Computed values

Crystal & Space group & System & Theory & Remark & Result \\
\hline
PtBe$_{3}$ & I4/mmm & - & r²SCAN & - & ΔH$_{f}$ -0.51 eV per atom \\
Cu$_{27}$Pb$_{2}$Sn$_{24}$Sb$_{4}$ & C2/m & - & r²SCAN & - & incompressibility 76 GPa \\
Li$_{5}$CuSi$_{3}$O$_{9}$ & P2$_{1}$ & - & the study of doping limits (r2SCAN, against HSE06's band edges) & - & n-type doping limit below the conduction band minimum 3.04 eV \\
AgAu2In3O6 & C2/m & - & HSE & - & calculated energy band gap 1.35 eV \\
ordered Cs$_{1.5}$Rb$_{1.5}$Sr$_{2}$NbO$_{6}$ & C2/m & - & r2SCAN+rVV10 & - & incompressibility 77 GPa \\
Mg4Rh5Hg2 & I4/mmm & - & r²SCAN & - & ΔH$_{f}$ -0.30 eV per atom \\
CsSrRuIr$_{3}$Si$_{2}$As$_{2}$ & Pmm2 & - & r²SCAN & - & volume per atom 21.2 Å3/atom \\
KNbTeO$_{6}$ & Ima2 & - & r²SCAN & - & mass per unit volume 4.33 g/cm³; cohesive energy 4.99 eV per atom \\
Hf2N2Te & P21/m & elements: metals & r²SCAN & another defect is cheaper & lowest energy change on exchanging the positions of two dissimilar atoms 11.11 eV \\
Li$_{4}$ZnTeO$_{6}$ & C2/c & (132) facet & r²SCAN & - & surface formation energy 1.01 J/m^2 \\
La4Ti3O12 & P21/c & - & r²SCAN & - & shear modulus G 60 GPa; Young's modulus (Y) 150 GPa \\
Ti$_{4}$WN$_{5}$ & I4/m & - & r²SCAN & - & mass per unit volume 7.68 g/cm³; energy above the convex hull of competing phases 90 meV atom⁻¹; total DOS at the Fermi energy 0.41 per eV per atom \\
Pr$_{3}$Pt$_{3}$Sb$_{4}$ & I$\bar{4}$3d & - & r²SCAN & - & mass per unit volume 9.95 g/cm³; energy above the convex hull of competing phases 38 meV atom⁻¹; total DOS at the Fermi energy 0.70 per eV per atom \\
ordered W$_{0.75}$Mo$_{0.25}$S$_{2}$ & P$\bar{6}$m2 & - & r2SCAN+rVV10 & - & magnetization M 0.00 μ_B/atom \\
Y$_{5}$Ga$_{4}$ & Pnma & - & r²SCAN & - & incompressibility 66 GPa \\
SrBeF$_{4}$ & P2$_{1}$/c & - & r²SCAN & - & shear modulus G 31 GPa; Young's modulus (Y) 81 GPa \\